Simulation summary

Ag3Al (space group C2/c), neutral Ag vacancy (next to 8 Ag and 4 Al), 32-atom cell by GGA-PBEsol -> average DOS within approximately ±0.4 eV of the Fermi level 0.301 states/eV per atom
Hf3Ge2 (space group P4/mbm) by HSE -> average DOS within approximately ±0.4 eV of the Fermi level 0.490 states/eV per atom
AlTi4GeC2 (space group P-6m2) by r²SCAN+rVV10 -> average DOS within approximately ±0.4 eV of the Fermi level 0.380 states/eV per atom
Ru2Al11Pb (space group P1), middle pair by HSE (remark: doubtful: the average over energy may be far from the value at the Fermi level itself, and can even change the other way) -> average DOS within approximately ±0.4 eV of the Fermi level 0.230 states/eV per atom
In4ZnPd (space group P4/mmm), tin incorporated on the indium sublattice (Sn_In), substituted fraction x = 1/16 by HSE -> average DOS within approximately ±0.4 eV of the Fermi level 0.294 states/eV per atom
Nb3ZrC3 (space group R3m), titanium incorporated on the zirconium sublattice (Ti_Zr), substituted fraction x = 1/4 by HSE -> average DOS within approximately ±0.4 eV of the Fermi level 0.447 states/eV per atom
Ga9TiSc2 (space group P4/mmm) by r²SCAN+rVV10 -> average DOS within approximately ±0.4 eV of the Fermi level 0.371 states/eV per atom
Zn4MoZr (space group F-43m), neutral zinc antisite on the zirconium site (Zn_Zr), 24-atom supercell by LDA -> average DOS within approximately ±0.4 eV of the Fermi level 0.716 states/eV per atom
Sr2Rh3Zn (space group R-3m), neutral Rh vacancy, 24-atom cell by TM -> average DOS within approximately ±0.4 eV of the Fermi level 0.810 states/eV per atom
BaPdAgSb2 (space group Cmme), Sn substituting for Sb (4-fold site), 1 in 12 by r²SCAN -> average DOS within approximately ±0.4 eV of the Fermi level 0.364 states/eV per atom
Co4Pt5Cu (space group P4/mmm), Fe substituting for Co (site 2 of 2), 25% Fe by GGA-PBEsol -> average DOS within approximately ±0.4 eV of the Fermi level 0.990 states/eV per atom, spin polarisation of the electronic states near the Fermi level -44.44 %, net magnetic moment of the simulation cell (spin only) 10.16 Bohr magnetons, maximum local spin moment 2.892 Bohr magnetons
Zr2WMoS8 (space group Pmm2), P substituting for S (next to 2 Mo and 1 Zr), 1 in 16 by HSE06+D3(BJ) -> average DOS within approximately ±0.4 eV of the Fermi level 0.259 states/eV per atom
Co3Si (space group P63/mmc), rhenium incorporated on the silicon sublattice (Re_Si), substituted fraction x = 1/6 by GGA-PBEsol -> average DOS within approximately ±0.4 eV of the Fermi level 1.282 states/eV per atom
NiRh2Mo (space group Amm2) by r²SCAN -> average DOS within approximately ±0.4 eV of the Fermi level 0.844 states/eV per atom
TaYGe (space group P4/nmm), antimony incorporated on the germanium sublattice (Sb_Ge), substituted fraction x = 1/8 by GGA-PBEsol -> average DOS within approximately ±0.4 eV of the Fermi level 0.743 states/eV per atom
Mn4TiSc (space group F-43m), hafnium incorporated on the scandium sublattice (Hf_Sc), substituted fraction x = 1/4 by SCAN (remark: doubtful) -> average DOS within approximately ±0.4 eV of the Fermi level 0.669 states/eV per atom, spin polarisation of the electronic states near the Fermi level 16.72 %, net magnetic moment of the simulation cell (spin only) 14.29 Bohr magnetons, maximum local spin moment 1.319 Bohr magnetons
Zn3AgRh2 (space group Cmmm) by LDA -> average DOS within approximately ±0.4 eV of the Fermi level 0.242 states/eV per atom
Al10Cu2Pt3 (space group C2/m) by rVV10 (remark: doubtful: the k-mesh, or the interpolation on it, may be too coarse) -> average DOS within approximately ±0.4 eV of the Fermi level 0.361 states/eV per atom
Al4Pt2W (space group C2/m) by OFR2 -> average DOS within approximately ±0.4 eV of the Fermi level 0.603 states/eV per atom
C15 Ir2Yb, neutral nitrogen interstitial (N_i), 24-atom supercell by LAK -> average DOS within approximately ±0.4 eV of the Fermi level 0.673 states/eV per atom
WV2CrN4 (space group P-6m2) by r²SCAN -> average DOS within approximately ±0.4 eV of the Fermi level 0.515 states/eV per atom
Pd3Sc2Mg (space group P4/mmm), neutral missing palladium atom (v_Pd) (next to 4 Mg, 6 Pd and 4 Sc), 24-atom supercell by OFR2 -> average DOS within approximately ±0.4 eV of the Fermi level 0.548 states/eV per atom
Y6NiSn2 (space group P-62m), neutral Ni-on-Sn antisite, 27-atom cell by HSE -> average DOS within approximately ±0.4 eV of the Fermi level 0.546 states/eV per atom, spin polarisation of the electronic states near the Fermi level 25.40 %, maximum local spin moment 0.660 Bohr magnetons
FeNbB4 (space group P6/mmm), chromium incorporated on the iron sublattice (Cr_Fe), substituted fraction x = 1/4 by HSE -> average DOS within approximately ±0.4 eV of the Fermi level 0.194 states/eV per atom, spin polarisation of the electronic states near the Fermi level -18.84 %, net magnetic moment of the simulation cell (spin only) 7.358 Bohr magnetons, maximum local spin moment 2.498 Bohr magnetons
Bi3In3Zr10 (space group P-62m) by HSE -> average DOS within approximately ±0.4 eV of the Fermi level 0.483 states/eV per atom
ordered Sn0.4Ge0.2Si0.4 (space group P-1), lead incorporated on the tin sublattice (Pb_Sn) (next to 1 Ge, 2 Si and 1 Sn), substituted fraction x = 1/12 by GGA-PBEsol -> average DOS within approximately ±0.4 eV of the Fermi level 0.109 states/eV per atom
Bi9La2Sr (space group P4/mmm), neutral missing bismuth atom (v_Bi) (site 3 of 4), 24-atom supercell by LDA -> average DOS within approximately ±0.4 eV of the Fermi level 0.576 states/eV per atom
CaBa5 (space group P4/mmm), neutral interstitial calcium (Ca_i), 24-atom supercell by rev-vdW-DF2 -> average DOS within approximately ±0.4 eV of the Fermi level 1.413 states/eV per atom
BaAl2Ge2 (space group I4/mmm) by SOGGA -> average DOS within approximately ±0.4 eV of the Fermi level 0.251 states/eV per atom
PdScGe (space group P31m), arsenic incorporated on the germanium sublattice (As_Ge) (next to 6 Pd and 3 Sc), substituted fraction x = 1/9 by GGA-PBEsol -> average DOS within approximately ±0.4 eV of the Fermi level 0.555 states/eV per atom
ordered W1.5Mo1.5Ni (space group P4mm), neutral missing tungsten atom (v_W) (next to 4 Mo, 4 Ni and 4 W), 32-atom supercell by BLYP -> average DOS within approximately ±0.4 eV of the Fermi level 0.914 states/eV per atom
Ir3Ru3W2 (space group Pm), silver incorporated on the iridium sublattice (Ag_Ir) (site 3 of 3), substituted fraction x = 1/12 by optB86b-vdW -> average DOS within approximately ±0.4 eV of the Fermi level 0.560 states/eV per atom